Formula; Symmetry; System; Theory; Result
TlSrHg2; Fm-3m; -; PBEsol; lowest optical phonon frequency at Γ (imaginary shown as negative) 60.60 cm^-1
ordered Ta1.5Nb0.5O5; Cm; under biaxial strain of +0.75% in the (100) plane; PBEsol; volume 14 Å³ per atom
LiGaS2; P-3m1; under biaxial strain of +1.5% in the (0001) plane; PBEsol; "lowest optical phonon frequency at Γ (imaginary shown as negative) 141.3 cm^-1; average ε∞ 7.499; long-wavelength index of refraction (isotropic average) 2.738; optical birefringence (extraordinary minus ordinary) -0.268"
K5AgTe3; P-62m; at p = 0.5 GPa; WC; calculated Eg^dir 1.132 eV